DFT results

According to r2SCAN+rVV10, C$_{3}$H$_{15}$Cl$_{3}$MnNO$_{3}$P in P2$_{1}$ has an EFG V$_{zz}$ (N) of 2.37 ×10²¹ V/m², an EFG asymmetry (N) of 0.04, an abs(C$_{Q}$) for N of 1.17 MHz, a position of the highest-frequency peak in the nitrogen NQR spectrum of 0.890 MHz, an EFG V$_{zz}$ (Mn) of 0.84 ×10²¹ V/m² and an EFG asymmetry (Mn) of 0.98. According to r2SCAN+rVV10, ReTl$_{2}$Br$_{4}$Cl$_{2}$ in C2/m has an EFG V$_{zz}$ (Br) of 27.8 ×10²¹ V/m², an EFG asymmetry (Br) of 0.11, an abs(C$_{Q}$) for Br of 207 MHz, a position of the highest-frequency peak in the bromine NQR spectrum of 104 MHz, an EFG V$_{zz}$ (Cl) of 13.2 ×10²¹ V/m² and an EFG asymmetry (Cl) of 0.00. At the r²SCAN level, AlGaPt$_{4}$Sc$_{2}$ in P$\bar{3}$m1 shows an EFG V$_{zz}$ (Sc) of -1.89 ×10²¹ V/m², an EFG asymmetry (Sc) of 0.00, an abs(C$_{Q}$) for Sc of 10.0 MHz, a position of the highest-frequency peak in the scandium NQR spectrum of 2.15 MHz, an EFG V$_{zz}$ (Ga) of 8.94 ×10²¹ V/m² and an EFG asymmetry (Ga) of 0.00. At the r²SCAN level, Pt$_{4}$Pd$_{4}$Co in I4/mmm shows an EFG V$_{zz}$ (Co) of -2.48 ×10²¹ V/m², an EFG asymmetry (Co) of 0.00, an abs(C$_{Q}$) for Co of 25.1 MHz, a position of the highest-frequency peak in the cobalt NQR spectrum of 5.39 MHz, an EFG V$_{zz}$ (Pd) of 1.26 ×10²¹ V/m² and an EFG asymmetry (Pd) of 0.05. At the r²SCAN level, KCu$_{2}$S$_{2}$O$_{10}$H$_{2}$ in C2/m shows an EFG V$_{zz}$ (K) of -0.71 ×10²¹ V/m², an EFG asymmetry (K) of 0.56, an abs(C$_{Q}$) for K of 1.04 MHz, a position of the highest-frequency peak in the potassium NQR spectrum of 0.548 MHz, an EFG V$_{zz}$ (Cu) of -17.5 ×10²¹ V/m² and an EFG asymmetry (Cu) of 0.06. At the r²SCAN level, Rh$_{3}$BSb in P$\bar{1}$ shows an EFG V$_{zz}$ (B) of 0.49 ×10²¹ V/m², an EFG asymmetry (B) of 0.33, an abs(C$_{Q}$) for B of 0.481 MHz, a position of the highest-frequency peak in the boron NQR spectrum of 0.245 MHz, an EFG V$_{zz}$ (Sb) of -13.6 ×10²¹ V/m² and an EFG asymmetry (Sb) of 0.20. At the r2SCAN+rVV10 level, C$_{15}$H$_{19}$ClO$_{3}$ in P$\bar{1}$ shows an EFG V$_{zz}$ (Cl) of 34.5 ×10²¹ V/m², an EFG asymmetry (Cl) of 0.16, an abs(C$_{Q}$) for Cl of 68.2 MHz and a position of the highest-frequency peak in the chlorine NQR spectrum of 34.3 MHz. According to r²SCAN, In2Ti3S8 in C2/m has an EFG V$_{zz}$ (In) of 5.57 ×10²¹ V/m², an EFG asymmetry (In) of 0.20, an abs(C$_{Q}$) for In of 104 MHz and a position of the highest-frequency peak in the indium NQR spectrum of 17.3 MHz.